Calculated properties

LiAgZnF$_{6}$ (space group P4$_{2}$nm) | r2SCAN shifted to the HSE06 gap | refractive index in the long-wavelength limit 1.89 | high-frequency dielectric constant 3.55 | refractive index at 589 nm 2.08 | long-wavelength refractive-index anisotropy 0.008 | 589 nm birefringence 0.095 | Abbe number 3.6
C$_{8}$H$_{6}$O$_{4}$ (space group P2$_{1}$/c) | r2SCAN+rVV10 shifted to the HSE06 gap | refractive index in the long-wavelength limit 1.76 | high-frequency dielectric constant 3.10 | refractive index at 589 nm 1.81 | long-wavelength refractive-index anisotropy 0.093 | 589 nm birefringence 0.089 | Abbe number 18
Sr$_{2}$SnSeS$_{3}$ (space group Ama2) | r2SCAN+rVV10 shifted to the HSE06 gap | refractive index in the long-wavelength limit 2.27 | high-frequency dielectric constant 5.17 | refractive index at 589 nm 2.40 | long-wavelength refractive-index anisotropy 0.040 | 589 nm birefringence 0.047 | Abbe number 13
K$_{3}$ScGe$_{2}$O$_{7}$ (space group P6$_{3}$/mmc) | r2SCAN shifted to the HSE06 gap | refractive index in the long-wavelength limit 1.68 | high-frequency dielectric constant 2.81 | refractive index at 589 nm 1.70 | long-wavelength refractive-index anisotropy 0.004 | 589 nm birefringence 0.005 | Abbe number 44
Cs$_{2}$MoBr$_{4}$Cl$_{2}$ (space group C2/m) | r2SCAN+U+rVV10 shifted to the HSE06 gap | refractive index in the long-wavelength limit 2.04 | high-frequency dielectric constant 4.17 | refractive index at 589 nm 2.02 | long-wavelength refractive-index anisotropy 0.053 | 589 nm birefringence 0.653 | energy at which direct absorption first reaches 1 per micrometre 1.40 eV
C$_{8}$H$_{11}$ClCoN$_{3}$O$_{5}$P (space group C2/m) | r2SCAN+rVV10 shifted to the HSE06 gap | refractive index in the long-wavelength limit 1.67 | high-frequency dielectric constant 2.78 | refractive index at 589 nm 1.69 | long-wavelength refractive-index anisotropy 0.278 | 589 nm birefringence 0.304 | Abbe number 37
Ac4TiO4Se4 (space group C2/m) | r2SCAN shifted to the HSE06 gap | refractive index in the long-wavelength limit 2.40 | high-frequency dielectric constant 5.77 | refractive index at 589 nm 2.65 | long-wavelength refractive-index anisotropy 0.332 | 589 nm birefringence 0.738 | energy at which direct absorption first reaches 1 per micrometre 1.61 eV
K$_{4}$Na$_{2}$BiAs (space group P$\bar{6}$m2) | r2SCAN+rVV10 shifted to the HSE06 gap | refractive index in the long-wavelength limit 2.72 | high-frequency dielectric constant 7.41 | refractive index at 589 nm 3.45 | long-wavelength refractive-index anisotropy 0.128 | 589 nm birefringence 0.368 | energy at which direct absorption first reaches 1 per micrometre 0.79 eV
SrBiO$_{2}$Cl (space group Cmcm) | r2SCAN shifted to the HSE06 gap | refractive index in the long-wavelength limit 1.98 | high-frequency dielectric constant 3.94 | refractive index at 589 nm 2.03 | long-wavelength refractive-index anisotropy 0.107 | 589 nm birefringence 0.118 | Abbe number 28
ZnTiO$_{3}$ (zinc metatitanate) (space group Cmc2$_{1}$) | r2SCAN shifted to the HSE06 gap | refractive index in the long-wavelength limit 2.22 | high-frequency dielectric constant 4.94 | refractive index at 589 nm 2.30 | long-wavelength refractive-index anisotropy 0.067 | 589 nm birefringence 0.068 | Abbe number 21
Rb$_{2}$ScInO$_{4}$ (space group P$\bar{3}$m1) | r2SCAN shifted to the HSE06 gap | refractive index in the long-wavelength limit 1.90 | high-frequency dielectric constant 3.60 | refractive index at 589 nm 1.93 | long-wavelength refractive-index anisotropy 0.067 | 589 nm birefringence 0.072 | Abbe number 35
C$_{10}$H$_{15}$N$_{3}$O$_{2}$ (space group P2/c) | r2SCAN+rVV10 shifted to the HSE06 gap | refractive index in the long-wavelength limit 1.84 | high-frequency dielectric constant 3.38 | refractive index at 589 nm 2.02 | long-wavelength refractive-index anisotropy 0.517 | 589 nm birefringence 0.854 | energy at which direct absorption first reaches 1 per micrometre 2.34 eV
Li2NpO3 (space group Cmmm) | r2SCAN shifted to the HSE06 gap | refractive index in the long-wavelength limit 1.97 | high-frequency dielectric constant 3.86 | refractive index at 589 nm 2.05 | long-wavelength refractive-index anisotropy 0.356 | 589 nm birefringence 0.488 | Abbe number 11
Cs$_{2}$SrU$_{2}$S$_{7}$ (space group I4/mmm) | r2SCAN+rVV10 shifted to the HSE06 gap | refractive index in the long-wavelength limit 2.45 | high-frequency dielectric constant 5.99 | refractive index at 589 nm 2.93 | long-wavelength refractive-index anisotropy 0.080 | 589 nm birefringence 0.065 | energy at which direct absorption first reaches 1 per micrometre 2.06 eV
Rb$_{2}$WO$_{4}$ (rubidium tungstate) (space group C2/m) | r2SCAN shifted to the HSE06 gap | refractive index in the long-wavelength limit 1.70 | high-frequency dielectric constant 2.88 | refractive index at 589 nm 1.72 | long-wavelength refractive-index anisotropy 0.014 | 589 nm birefringence 0.014 | Abbe number 44
Ca$_{2}$InRh$_{3}$O$_{8}$ (space group R3m) | r2SCAN shifted to the HSE06 gap | refractive index in the long-wavelength limit 2.34 | high-frequency dielectric constant 5.46 | refractive index at 589 nm 2.66 | long-wavelength refractive-index anisotropy 0.157 | 589 nm birefringence 0.270 | energy at which direct absorption first reaches 1 per micrometre 2.08 eV